Computed values

[HSE] tetragonal Th3Cu4P4O2 (I4/mmm, #139): calculated band gap = 0.00 eV
[HSE] cubic cesium silver calcium fluoride (CsAg3Ca4F12) (Im-3, #204): calculated band gap = 4.48 eV
[HSE] monoclinic K2WBr4Cl2 (C2/m, #12): calculated band gap = 1.22 eV
[HSE] monoclinic barium actinium plutonium oxide (Ba2AcPuO6) (P21/c, #14): calculated band gap = 3.27 eV
[HSE] CuZrS3 (P21/m): calculated band gap = 0.84 eV
[HSE] monoclinic cerium silver chloride (CeAgCl5) (C2/c, #15): calculated band gap = 2.11 eV
[HSE] triclinic MgMnP2O7 (P-1, #2): calculated band gap = 5.60 eV
[HSE] ZnSnO3 (Pnma): calculated band gap = 3.09 eV [observed: ZnSnO3 (phase not stated): band gap = 3.5 eV (1e+20 carriers per cm³)]
[HSE] triclinic C7H7NO5U (P-1, #2): calculated band gap = 3.84 eV
[r²SCAN] orthorhombic thulium ruthenium germanide (TmRuGe) (Pnma, #62) (remark: 4f levels left out): calculated band gap = 0.00 eV
[HSE] Na3Ce2TiS6 (C2/m): calculated band gap = 2.24 eV
[HSE] monoclinic C16H15NOS (Cc, #9): calculated band gap = 4.62 eV
[HSE] orthorhombic lanthanum molybdenum nitride (LaMoN3) (Ama2, #40): calculated band gap = 1.84 eV
[r2SCAN+rVV10] monoclinic cesium lithium neptunium selenide (Cs2Li2NpSe4) (C2/m, #12): calculated band gap = 1.31 eV
[r²SCAN] rhombohedral sodium lithium manganese hydride (NaLi3MnH6) (R-3m, #166): calculated band gap = 0.97 eV
[r²SCAN] tetragonal intermetallic ScRhAl5 (P4/mmm, #123): calculated band gap = 0.00 eV
[HSE] orthorhombic SrNp(PO4)2 (Cmce, #64): calculated band gap = 3.81 eV
[GW (G0W0 from r2SCAN)] rhombohedral magnesium cobalt fluoride (MgCoF6) (R-3, #148): calculated band gap = 3.34 eV
[r²SCAN] hexagonal intermetallic Nb2Ni3Al (P63/mmc, #194): calculated band gap = 0.00 eV
[HSE] cubic intermetallic GaBi (Fm-3m, #225): calculated band gap = 0.00 eV
[HSE] tetragonal yttrium nickel palladium phosphide (Y2Ni3PdP4) (P-4m2, #115): calculated band gap = 0.00 eV
[r²SCAN] monoclinic niobium nickel phosphide (NbNi3P2) (Pm, #6): calculated band gap = 0.00 eV
[HSE] orthorhombic Cm(CN2)F (Cmcm, #63): calculated band gap = 4.10 eV
[HSE] Ca4FeGa3O10 (P21/c): calculated band gap = 3.68 eV